the Ir(CH$_3$C(O)CHC(CH$_2$)O)(CO)$_2$/Ir(100) adsorption system was studied in rev-vdW-DF2 (remark: this method missed its lab check), where its formation energy taking Ir(s), CH$_4$(g), H$_2$O(g) and H$_2$(g) as the reference states equals 6.09 eV.